Computed values

Crystal	Symmetry	System	Functional	Remark	Result	expt.
ordered Hf0.5Ti0.5O2	I-4m2	neutral O vacancy defect (Vac_O) (next to 1 Hf and 2 Ti), 30-atom host supercell	DFT-PBEsol	doubtful: the moment doesn't fit the electron count, so bands are partly filled on this k-mesh	calculated widest DOS gap near the Fermi level EF 2.847 eV; calculated HOMO-LUMO energy gap ΔEHL 0.000 eV	Hf0.5Ti0.5O2 (orthorhombic, Pbcn): optical gap 3.42 eV (nanostructure, nanocrystalline sputtered film, allowed indirect transition, optical transmission)
In4NPAs2	P1	-	DFT-PBE	doubtful: the average over energy may be far from the value at the Fermi level itself, and can even change the other way	DOS near EF (about ±0.4 eV) 0.105 states/eV per atom	-
TiVO4	P21	-	WC	-	total magnetic moment per atom 0.2 Bohr magnetons per atom	-
CuPt-ordered Ga0.5Al0.5As(11-20) surface	-	4.0 Å thick	DFT (LDA)	-	calculated electronic band gap 1.7 eV	-
Li	Im-3m	-	DFT (r2SCAN)	-	lattice constant a 3.478 Å	a = 3.491 Å (bcc, 0 K)
delta-TiH2	Fm-3m	-	TPSS	-	DOS near EF (about ±0.4 eV) 0.467 states/eV per atom	-
hexagonal Pd2Si	-	Bi substitutional on Si (Bi_Si) (site 2 of 2), with 11.1% bismuth	DFT-PBEsol	-	lattice constant a 6.617 Å; c 3.435 Å; average nearest-neighbor distance at the 9-coordinate dopant site 2.656 Å; volumetric strain based on volume per atom 4.221 %	-
LiCuAgTeS3I	P1	-	DFT-PBE	-	Ag–neighbour distance averaged over the 4 closest atoms 2.666 Å	-
NiAgAl2	R3m	-	MACE-MPA-0 (machine-learned potential)	-	lowest optical-branch frequency at the BZ center (negative for an imaginary mode) 73.37 cm^-1	-
ordered W0.5Mo0.5O3	Pmc21	-	DFT (LDA)	-	calculated electronic band gap 1.3 eV	-
SiSn	Pmma	(100) surface, 8.3 Å film, hydrogen-capped	hybrid DFT (HSE06)	-	calculated minimum direct band gap 1.720 eV	-
CdH2O2	-	sheet	DFT-PBEsol	-	electron affinity χ 2.1 eV	-